Simulation summary

At the PBE level, the MgCdZn₂O₄ (11-20) surface [No. 156] (8.4 Å slab) shows an ionisation energy of 5.64 eV. At the HSE06 level, a neutral W-on-Mo antisite in a sheet of WMo₂S₆ (36 atoms per supercell) shows an ionisation energy of 6.27 eV. At the rev-vdW-DF2 level, a 2D sheet of alpha-mercurous molybdate (2 monolayers) shows an ionisation energy of 7.09 eV. At the PW91 level, the Pb₅SSe₄ (1 1 0) surface [No. 139] (6.1 Å slab) shows an ionisation energy of 4.40 eV. At the LDA level, the (010) surface of Bi3SbSeTe5 [Cm] (8.6 Å film) shows an ionisation energy of 4.81 eV. According to PBE, the (10-10) surface of InN (indium nitride) (12.3 Å slab) has an ionisation energy of 5.09 eV. At the LDA level, a neutral Sb-on-Bi antisite (site 1 of 3) in a sheet of Bi3SbTe6 (20-atom cell) shows an ionisation energy of 5.48 eV. At the LDA level, a 2D sheet of Sn₃GeO₄ (remark: doubtful) shows an ionisation energy of 5.65 eV.